First-principles data

| compound | case | theory | remark | mean nearest-neighbor distance of Sb [Å] | displacement of Sb from the lattice site [Å] | mean nearest-neighbor distance of the replaced atom in the undoped host [Å] |
|---|---|---|---|---|---|---|
| diamond (Fd-3m) with Sb on 3.12% of the C sites (5.5×10²¹ cm⁻³) | periodic array of neutral dopants, at the undoped r2SCAN lattice, site symmetry -43m | DFT (r2SCAN) | not checked against measurements | 1.876 | 0.00 | 1.541 |